compound; space group; case; method; remark; result
V2S3; P-1; (001) surface, ending in half a plane of S over V, 2 S, 2 V, 2 S, V, 2 S and V; DFT-r2SCAN; -; displacement of surface sulfur atoms away from the middle of the slab 0.03 Å
Sr4Bi2O (001) surface; I4/mmm; top layer Sr, then Bi; r2SCAN+rVV10; -; displacement of surface strontium atoms away from the middle of the slab -0.07 Å
alpha-Al2O3; -; vanadium dopant on an Al site; r2SCAN with HSE06 band edges; -; "unpaired electron count at charge +2 0.00; unpaired electron count at charge +1 1; unpaired electron count at charge 0 2; unpaired electron count at charge -1 3"
SrAl2Sb2O7; R32; H interstitial; r2SCAN with HSE06 band edges; further charges may be stable; "ZPL for capture of a valence-band hole (initial charge state -1) 3.09 eV; lattice relaxation energy for hole capture by the -1 charge state 1.50 eV; emission peak energy for radiative hole capture in charge state -1 1.60 eV; luminescence band width at 300 K for capture of a hole by the defect with charge -1 0.69 eV"
β-Zn2P2O7 (11-1) surface; C2/m; top layer half a plane of O, then half a plane of O and P; DFT-r2SCAN; -; E_surf 0.9 J/m²
SrMg2N2; P-3m1; Fe dopant on a Mg site; DFT-HSE06; -; "E(+1/0) - E_VBM 1.69 eV; E_CBM - E(+1/0) 1.22 eV"
rock-salt SrS; Fm-3m; vacancy on the S sublattice; r2SCAN+rVV10 with HSE06 band edges; further charges may be stable; "no-phonon line energy for electron trapping by the defect in charge state +2 1.95 eV; structural relaxation energy after a defect of charge +2 captures an electron 0.48 eV; avg. phonon energy (e⁻ capture at q = +2) 25 meV; lower-bound Huang-Rhys factor for capture of an electron by the defect with charge +2 19.4; classical barrier height E_b for radiationless electron capture at defect charge +2 1.13 eV; PL peak position for radiative electron capture by the +2 charge state 1.47 eV"
Ca5Al6O14; Cmc2_1; neutral vacancy on the O sublattice, 4a position, fractional coordinates 0, 0.13, 0.67, oxygen-rich environment; DFT-r2SCAN; -; defect formation energy 6.4 eV